Calculated properties

crystal & symmetry & system & theory & remark & result \\
\hline
tetragonal MgCd$_2$Hg$_2$S$_5$(100) surface & #119 & 6.2 Å thick film & HISS+SOC & - & conduction band minimum below the vacuum level 3.93 eV \\
tetragonal Mg$_2$CdZnS$_4$ & #121 & - & r2SCANh & - & theoretical widest band gap in the vicinity of the Fermi level 3.527 eV; theoretical ε(lowest unoccupied) − ε(highest occupied) 3.527 eV \\
tetragonal YSc$_2$ZrSb$_2$ & #107 & V$_{\mathrm{Zr}}^{×}$ center, 30-atom cell, chemical potentials of the pure elements & PET-OMat-S (machine-learned potential) & - & formation energy 1.37 eV \\
trigonal Pt$_3$SeTe$_5$ & #157 & - & PBEsol & - & lowest q = 0 optical phonon frequency ν$_{opt}$ (minus sign if imaginary) 81.01 cm^-1 \\
monoclinic Y$_8$Ru$_{12}$SiGe$_{19}$ & #5 & - & HSE06 & - & theoretical ε(lowest unoccupied) − ε(highest occupied) 0.000 eV \\
monoclinic Sr$_2$CdTeO$_6$(010) surface & #12 & 8.6 Å thick film & mBEEF & - & E$_{vac}$ − E$_{VBM}$ 6.42 eV \\
orthorhombic Sr$_4$PdZn$_3$ & #25 & V$_{\mathrm{Zn}}^{×}$ center (site 3 of 3), 32 atoms/cell & r2SCAN & - & electronic DOS in a window of about ±0.4 eV centered on the Fermi energy 0.679 states/eV per atom \\
AuSn & Pnma & (100) surface, 8.7 Å film & TASK & doubtful & workfunction 4.08 eV \\
monoclinic ZrTaIr$_2$Si$_2$ & #11 & Mo$_{\mathrm{Ta}}$ center, 1-in-4 replacement & LDA & - & electronic DOS in a window of about ±0.4 eV centered on the Fermi energy 0.482 states/eV per atom \\
trigonal PdAg$_5$Sn$_2$ & #156 & - & r2SCAN-L & doubtful: it includes the strain energy of another functional's geometry & E$_{form}$ 0.06 eV atom⁻¹ \\
orthorhombic MgZn$_2$Se$_2$Te(100) surface & #44 & 6.2 Å thick film & PBEsol & - & E$_{vac}$ − E$_{VBM}$ 5.62 eV \\
RhPdGa & I4mm & - & PET-OMAD-S (machine-learned potential) & - & incompressibility 189 GPa \\